Crystal; Space group; System; Method; Remark; Surface energy per unit area [J/m^2]
RhSn₂; I4/mcm, tetragonal; (101) facet, slab thickness = 6.4 Å; BEEF-vdW; doubtful: it includes the strain energy of another functional's geometry; 0.81
MgCdS2; Pmmn; (010) surface, 10.6 Å film; PET-OMat-S (machine-learned potential); -; 0.31
W2Cr; Cmcm; (001) surface, 10.9 Å film; r2SCAN meta-GGA; -; 3.42
Cs₄RhO₄; I4/m, tetragonal; (100) facet, slab thickness = 4.3 Å; MACE-MPA-0 (machine-learned potential); not the ground state; 0.26
Au₂ZnAl₂; Pmmn, orthorhombic; (010) facet, slab thickness = 10.8 Å; optB88-vdW; doubtful: it includes the strain energy of another functional's geometry; 1.06
MnFeSi; P6̄2m, hexagonal; (101̄0) facet, slab thickness = 5.5 Å; DFT (PBEsol); -; 2.71
β-WB; Cmcm; (100) surface, 9.5 Å film; r2SCAN+rVV10; -; 4.20
RuO2; P42/mnm; (100) surface, 4.5 Å film; PET-OMAD-S (machine-learned potential); -; 1.81
ordered Cd₀.₂₅Zn₀.₇₅Se₀.₅Te₀.₅; P3m1, trigonal; (112̄0) facet, slab thickness = 4.2 Å; DFT-LDA; doubtful: it includes the strain energy of another functional's geometry; 0.28
SrZrPt₂; P4/mmm, tetragonal; (110) facet, slab thickness = 4.8 Å; PET-MAD-S 1.6 (machine-learned potential); -; 0.99
Sc₂IrAg; Fm3̄m, cubic; (110) facet, slab thickness = 9.3 Å; PET-OMat-S (machine-learned potential); -; 1.12
YAgS₂; C2, monoclinic; (100) facet, slab thickness = 10.0 Å; PET-OMAD-S+D3(BJ) (machine-learned potential); -; 0.96
RbBeI3; C2/m; (001) surface, 12.0 Å film; DFT (PBEsol); -; 0.04
EuIn₄; C2/m, monoclinic; (110) facet, slab thickness = 8.8 Å; MACE-MPA-0 (machine-learned potential); -; 0.55
ScNi₂Ge₃; I4/mmm, tetragonal; (001) facet, slab thickness = 11.9 Å; HISS; doubtful: it includes the strain energy of another functional's geometry; 1.57
ordered In₀.₄Ga₀.₆P; I4̄m2, tetragonal; (100) facet, slab thickness = 5.9 Å; optB88-vdW; doubtful: it includes the strain energy of another functional's geometry; 0.88
RuCo₂Ni; P6̄m2, hexagonal; (112̄0) facet, slab thickness = 7.7 Å; r2SCAN meta-GGA; -; 2.40
SrGeOSe₂; P2₁2₁2₁, orthorhombic; (100) facet, slab thickness = 7.0 Å; HISS; doubtful: it includes the strain energy of another functional's geometry; 0.47
Y₂RhSi₂; P4/mbm, tetragonal; (100) facet, slab thickness = 9.7 Å; DFT (PBEsol); -; 1.68
Sc2ZrZn; P4/mmm; (110) surface, 9.0 Å film; HSE06 hybrid DFT; doubtful: it includes the strain energy of another functional's geometry; 1.28
Sc₃SiSe; P2₁/m, monoclinic; (001) facet, slab thickness = 15.1 Å; mBEEF; doubtful: it includes the strain energy of another functional's geometry; 0.74
HfGeN₂O; Cc, monoclinic; (010) facet, slab thickness = 6.2 Å; MACE-MPA-0 (machine-learned potential); doubtful: the cells may differ in a second way, such as a distortion that only some of them made, so their differences needn't come from the stated change; 1.03
YPdNiIn; F4̄3m, cubic; (110) facet, slab thickness = 7.0 Å; r2SCAN meta-GGA; -; 1.14
Co₃Ga₂Ge₂; Immm, orthorhombic; (100) facet, slab thickness = 9.7 Å; optB88-vdW; doubtful: it includes the strain energy of another functional's geometry; 1.04